{"formula": "Cr3Pd7", "sg": "C2/m", "case": "(110) surface, 14.9 Å film", "xc": "r²SCAN+rVV10", "remark": "not the ground state", "density of states within about 0.2 eV of the Fermi energy [states/eV per atom]": 0.994, "electron spin polarization in an energy window around E_F [%]": 67.37, "largest local magnetic moment (spin contribution) [Bohr magnetons]": 3.743}
{"formula": "ScAgGa(11-20) surface", "sg": "P6_3/mmc, #194", "case": "8.9 Å thick film", "xc": "r²SCAN+rVV10", "density of states within about 0.2 eV of the Fermi energy [states/eV per atom]": 0.674}
{"formula": "Hf3IrAl3Si2(10-10) surface", "sg": "P-62m, #189", "case": "17.0 Å thick film", "xc": "r²SCAN+D3(BJ)", "density of states within about 0.2 eV of the Fermi energy [states/eV per atom]": 0.516}
{"formula": "MgScGa", "sg": "Pnma", "case": "(010) surface, 8.7 Å film", "xc": "r²SCAN", "density of states within about 0.2 eV of the Fermi energy [states/eV per atom]": 0.613}
{"formula": "TiNi5", "case": "(010)-cut slab, ca. 10 Å thick, outermost nickel exchanged for palladium", "xc": "optB86b-vdW", "density of states within about 0.2 eV of the Fermi energy [states/eV per atom]": 0.760}
{"formula": "BaTiBi3(10-10) surface", "sg": "P6_3/mmc, #194", "case": "19.5 Å thick film", "xc": "BEEF-vdW", "density of states within about 0.2 eV of the Fermi energy [states/eV per atom]": 0.637}
{"formula": "Y5NiAu4(101) surface", "sg": "P4/mmm, #123", "case": "3.4 Å thick film", "xc": "GGA-PBEsol", "density of states within about 0.2 eV of the Fermi energy [states/eV per atom]": 1.366}
{"formula": "CaCuIn2", "sg": "Cmcm", "case": "(010) surface, 10.6 Å film", "xc": "HSE", "density of states within about 0.2 eV of the Fermi energy [states/eV per atom]": 0.305}
{"formula": "ScCoGe", "sg": "P-62m", "case": "(10-10) surface, 11.0 Å film", "xc": "DFT-LDA", "density of states within about 0.2 eV of the Fermi energy [states/eV per atom]": 0.872}
{"formula": "CaTaN2(10-10) surface", "sg": "R-3m, #166", "case": "5.4 Å thick film", "xc": "HSE", "density of states within about 0.2 eV of the Fermi energy [states/eV per atom]": 0.222}
{"formula": "Mo2CrRuN4", "sg": "P-3m1, #164", "xc": "r²SCAN", "density of states within about 0.2 eV of the Fermi energy [states/eV per atom]": 0.719}
{"formula": "Heusler ZrNi2Ga", "sg": "Fm-3m", "case": "(110) surface, 10.7 Å film", "xc": "GGA-PBEsol", "density of states within about 0.2 eV of the Fermi energy [states/eV per atom]": 0.657}
{"formula": "SrMg4Ga2", "sg": "Cmmm", "case": "(100) surface, 11.3 Å film", "xc": "HSE", "density of states within about 0.2 eV of the Fermi energy [states/eV per atom]": 0.446}
{"formula": "RhCoZnSn(110) surface", "sg": "F-43m, #216", "case": "6.4 Å thick film", "xc": "HISS", "density of states within about 0.2 eV of the Fermi energy [states/eV per atom]": 0.279, "largest local magnetic moment (spin contribution) [Bohr magnetons]": 1.920}
{"formula": "MnAu6Ag2(001) surface", "sg": "C2/m, #12", "case": "16.4 Å thick film", "xc": "HSE", "density of states within about 0.2 eV of the Fermi energy [states/eV per atom]": 0.262, "electron spin polarization in an energy window around E_F [%]": -7.58, "largest local magnetic moment (spin contribution) [Bohr magnetons]": 4.596}
{"formula": "Te", "sg": "Pm-3m, #221", "xc": "GGA-PBEsol", "density of states within about 0.2 eV of the Fermi energy [states/eV per atom]": 0.547, "average Fermi velocity [10⁵ m/s]": 16.11}
{"formula": "ZrCo2Ni4(101) surface", "sg": "I4/mmm, #139", "case": "7.3 Å thick film", "xc": "HSE", "density of states within about 0.2 eV of the Fermi energy [states/eV per atom]": 0.387, "electron spin polarization in an energy window around E_F [%]": -6.55, "largest local magnetic moment (spin contribution) [Bohr magnetons]": 2.271}
{"formula": "Mg2Ga2Al3(110) surface", "sg": "C2/m, #12", "case": "11.2 Å thick film", "xc": "vdW-DF3-opt1", "remark": "doubtful", "density of states within about 0.2 eV of the Fermi energy [states/eV per atom]": 0.342}
{"formula": "Mg3RhAl3Si2(10-10) surface", "sg": "P-62m, #189", "case": "11.6 Å thick film", "xc": "GGA-PBEsol", "density of states within about 0.2 eV of the Fermi energy [states/eV per atom]": 0.338}
{"formula": "Sr2Pd4P3(100) surface", "sg": "I-4m2, #119", "case": "8.4 Å thick film", "xc": "GGA-PBEsol", "density of states within about 0.2 eV of the Fermi energy [states/eV per atom]": 0.455}
{"formula": "Sc4TiAs5", "sg": "I4/m", "xc": "r²SCAN", "density of states within about 0.2 eV of the Fermi energy [states/eV per atom]": 0.308}
{"formula": "Sc3SbSe2", "sg": "C2/c", "case": "(010) surface, 5.9 Å film", "xc": "r²SCAN+SOC", "density of states within about 0.2 eV of the Fermi energy [states/eV per atom]": 0.458}
{"formula": "IrF4(100) surface", "sg": "Fdd2, #43", "case": "11.7 Å thick film", "xc": "GGA-PBEsol", "density of states within about 0.2 eV of the Fermi energy [states/eV per atom]": 0.424, "electron spin polarization in an energy window around E_F [%]": -91.87}
{"formula": "SrRu2SiP", "sg": "I4mm", "case": "(100) surface, 8.2 Å film", "xc": "BEEF-vdW", "density of states within about 0.2 eV of the Fermi energy [states/eV per atom]": 0.589}
{"formula": "ZrAuZn2(110) surface", "sg": "Fm-3m, #225", "case": "9.0 Å thick film", "xc": "TM", "remark": "doubtful", "density of states within about 0.2 eV of the Fermi energy [states/eV per atom]": 0.485}
{"formula": "SrCaInN", "sg": "Cmcm", "case": "(110) surface, 10.6 Å film", "xc": "r²SCAN+SOC", "density of states within about 0.2 eV of the Fermi energy [states/eV per atom]": 0.320}
{"formula": "Ru4RhPt3(110) surface", "sg": "P4mm, #99", "case": "7.6 Å thick film", "xc": "HSE", "density of states within about 0.2 eV of the Fermi energy [states/eV per atom]": 0.900}
{"formula": "Ti2NiAl3", "case": "(10-10)-cut slab, about 9 Å thick, orientation given in the ordered crystal's axes, with silicon in place of the outermost aluminum", "xc": "r²SCAN", "density of states within about 0.2 eV of the Fermi energy [states/eV per atom]": 0.568, "electron spin polarization in an energy window around E_F [%]": -24.87, "largest local magnetic moment (spin contribution) [Bohr magnetons]": 0.983}
{"formula": "Mg4ZnIn5", "sg": "P-1, #2", "xc": "PBEsol+D3(BJ)", "remark": "doubtful", "density of states within about 0.2 eV of the Fermi energy [states/eV per atom]": 0.371}
{"formula": "V2CuGa", "sg": "P2_1/m, #11", "xc": "HISS", "density of states within about 0.2 eV of the Fermi energy [states/eV per atom]": 0.280}
{"formula": "GeSb2Te4(10-11) surface", "sg": "R-3m, #166", "case": "7.3 Å thick film", "xc": "GGA-PBEsol", "density of states within about 0.2 eV of the Fermi energy [states/eV per atom]": 0.486}
{"formula": "CaLaYAg", "sg": "P4mm, #99", "xc": "GAM", "density of states within about 0.2 eV of the Fermi energy [states/eV per atom]": 1.603}